First-principles data

Formula	Space group	Functional	Bulk modulus [GPa]
HgZnS2	P63mc	PET-MAD-S 1.6 (machine-learned potential)	63